| Formula | Symmetry | System | Theory | Remark | Average electron effective mass [m_0] |
|---|---|---|---|---|---|
| Pb4O2SBr2 | C2/m | sheet, 1 layer | r2SCAN+rVV10 | - | 0.35 |
| Pb₅SSe₂Te₂ | I4mm, #107 | - | r²SCAN | - | 0.50 |
| Ag₂Al₆As₃PTe₄ | Fmm2, #42 | - | HSE06 | - | 0.38 |
| ScOI | C2/m | sheet, 1 layer | LDA | doubtful | 1.06 |
| Cd₄ZnSeTe₄ | R3m, #160 | - | LDA | - | 0.04 |
| zircon-type HfSiO₄ | - | - | LDA | doubtful | 3.05 |
| CaZnO₂ | Pmmn, #59 | - | WC | - | 0.31 |
| Rb₂NaRhCl₆ | P3̄m1, #164 | - | PBEsol | doubtful | 1.37 |
| KIBr₂ | R3̄m, #166 | - | vdW-DF-cx | - | 0.69 |
| monoclinic GaTe | - | 2D form, layer count 1 | rev-vdW-DF2 | - | 0.30 |
| Cu₂SiSe₃ | Cmc2₁, #36 | - | r²SCAN | - | 0.13 |
| In4AlN5 | I-4m2 | - | r²SCAN | - | 0.06 |